{"formula": "uncovered W(110) vs. NH₂/NH-terminated amorphous Si₃N₄ (4.3 and 4.3 per nm² respectively)", "case": "initial uptake of tricarbonyl(cycloheptatriene)molybdenum after the inhibitor 3-hexyne (100 Pa; a layer with a one-molecule gap in each cell wherever it stays), precursor at 10 Pa", "xc": "transition-state theory on optB88-vdW//r2SCAN+rVV10 (no better than guessing on published processes)", "remark": "r2SCAN+rVV10 missed its lab check on sticking probabilities; first steps on ideal surfaces, not a film's selectivity; one patch of a glass that a learned potential made; the slab has a lower form; this approach missed its lab check on selectivity; uptake on W(110) is rough", "log10 of the uptake rate on W(110) over that on Si3N4 (150 °C)": 8.1, "log10 of the uptake rate on W(110) over that on Si3N4 (250 °C)": 5.9, "log10 of the uptake rate on W(110) over that on Si3N4 (350 °C)": 4.5}